| Formula | Space group | Method | Distance to the next valence band [eV] |
|---|---|---|---|
| tetragonal Br5Cs3Zn | I4/mcm | r²SCAN+rVV10 | 0.00 |
| orthorhombic Br4Cl3Cs3Sn2 | Immm | r²SCAN+rVV10 | 0.42 |
| orthorhombic F5GaNa2 | Cmcm | r²SCAN | 0.00 |
| Rb2ZrAs2S6 | P-3 | r²SCAN+rVV10 | 0.14 |
| monoclinic Ac2KNbO6 | C2/m | r²SCAN | 0.01 |
| monoclinic O9P3Sb | Cc | r²SCAN | 0.00 |
| trigonal Br9Ge2HgRb3 | P-3m1 | r²SCAN+rVV10 | 1.37 |
| tetragonal F3InTl | I4/mmm | r²SCAN | 1.68 |
| La2InGaO6 | P21/c | r²SCAN | 0.00 |
| monoclinic AsK3Mg2O6 | C2/m | r²SCAN | 0.01 |
| tetragonal In2LiNaTe4 | I-4 | r²SCAN+rVV10 | 0.08 |
| chalcopyrite CuGaSe2 | I-42d | r²SCAN | 0.03 |
| β-CdO6P2 | - | r²SCAN | 0.00 |
| cubic Ca6O8Zr | Fm-3m | r²SCAN | 0.00 |
| cubic Br3ClK4 | Pm-3m | r²SCAN+rVV10 | 0.00 |
| monoclinic Cu2HfS3 | P21/m | r²SCAN | 0.10 |
| triclinic C8H6BrN3O2 | P-1 | r²SCAN+rVV10 | 0.17 |
| monoclinic Bi3S6Y | P21/m | r²SCAN+rVV10 | 0.12 |
| tetragonal Cu2NaSe4Ta | P-42m | r²SCAN+rVV10 | 0.27 |
| monoclinic Cl2IPr | P21/m | r²SCAN+rVV10 | 0.15 |
| Ba2SrCaTe4 | P2/m | r²SCAN+rVV10 | 0.00 |
| C11H10N2O5 | P-1 | r²SCAN+rVV10 | 0.00 |
| monoclinic P5Pr | P21/m | r²SCAN | 0.20 |
| CsTl2PbBr5 | Immm | r²SCAN+rVV10 | 0.89 |